DFT results

formula  symmetry  method  remark  result
orthorhombic InSiAs  Imm2  r2SCAN + SOC  -  valence-band spin-orbit splitting Δ_SO 0.25 eV; energy separation of the spin-split valence bands 0.00 meV; spin-splitting coefficient α_VB 0.16 eV Å; spin-orbit-induced spin splitting in the conduction band 0.00 meV
monoclinic SiSeS  C2/m  r2SCAN+rVV10  -  hole eff. mass (4° from c) 1.2 m_e; hole effective mass along b 1.3 m_e; hole effective mass at 4° from the normal to the bc plane 4.5 m_e
Zr2Pd4Au3  C2/m  r2SCAN meta-GGA  -  density of states at the Fermi level 0.42 per eV per atom
BiTeS  C2/m  r2SCAN+rVV10  -  centroid of the occupied Te 5p PDOS (E_F = 0) -2.55 eV; S 3p PDOS per atom integrated over occupied states 4.6; centroid of the occupied S 3p PDOS (E_F = 0) -2.86 eV
Ba2ZnIn4Ga3  P-4m2  r2SCAN meta-GGA  -  450 nm reflectance 63 %; 550 nm reflectance 59 %; 633 nm reflectance 58 %; 650 nm reflectance 59 %
Fe6AlSi  P4/mmm  r2SCAN meta-GGA  elastically unstable  single-crystal elastic constant C11 320 GPa; single-crystal elastic constant C12 13.5 GPa; single-crystal elastic constant C13 132 GPa; single-crystal elastic constant C33 260 GPa; single-crystal elastic constant C44 96.9 GPa; single-crystal elastic constant C66 -8.7 GPa
triclinic AgAlBr₂Cl₂  P1  r2SCAN+rVV10  -  electric field gradient (EFG) V_zz at silver nuclei 1.03 ×10²¹ V/m²; EFG asymmetry parameter η at the Ag site 0.50; electric field gradient (EFG) V_zz at aluminum nuclei 0.52 ×10²¹ V/m²; EFG asymmetry parameter η at the Al site 0.41; Al NQCC (absolute value) 1.83 MHz; highest NQR transition frequency for Al 0.531 MHz
triclinic C₁₀H₁₆Ag₂I₄N₄  P1̄  r2SCAN+rVV10  -  K/G 2.50; longitudinal sound velocity 2.56 km/s; transverse elastic wave velocity v_t 1.31 km/s; Debye sound velocity v_D 1.46 km/s; Debye temp. 184 K; minimum phonon thermal conductivity 0.52 W/(m·K)
monoclinic BaAuScS₃  P2₁/m  r2SCAN meta-GGA  -  first-neighbor distance r(Au–S) 2.50 Å; first-neighbor distance r(Sc–S) 2.56 Å; first-neighbor distance r(Ba–S) 3.12 Å
rhombohedral Rb₆PoO₆  R3̄  r2SCAN shifted to the HSE06 gap  -  n_∞ 1.80; high-frequency relative permittivity 3.23; index of refraction n for 589 nm light 1.87; optical birefringence (λ → ∞) 0.007; birefringence Δn at 589 nm 0.008; threshold energy for direct absorption of 1 per micrometer 3.02 eV
Ba4AgZn3  Pmm2  r2SCAN meta-GGA  -  L* 81; CIELAB a* 0.00; b* 14; metric chroma C*_ab 14
triclinic C₈H₃₀N₄O₂₄Sc₂  P1̄  r2SCAN+rVV10  -  electric field gradient (EFG) V_zz at scandium nuclei 0.62 ×10²¹ V/m²; EFG asymmetry parameter η at the Sc site 0.79; Sc NQCC (absolute value) 3.31 MHz; highest NQR transition frequency for Sc 0.663 MHz